Simulation summary

We ran r2SCAN meta-GGA on the (100) surface of Li2AgAsS4 (I-42m) (5.5 Å film) and found that its ionization potential is 6.16 eV.
We ran r2SCAN meta-GGA on a BaBi2O6(0 1 0) slab (Fddd) (6.1 Å thick) and found that its ionization potential is 6.42 eV.
We ran PBEsol+D3(BJ) on an AgPb2ClBr4(1 0 0) slab (C2/m) (17.8 Å thick) and found that its ionization potential is 6.26 eV.
We ran DFT-LDA on the (11-20) surface of CuSiAsS (R3m) (3.8 Å film) and found that its ionization potential is 5.56 eV.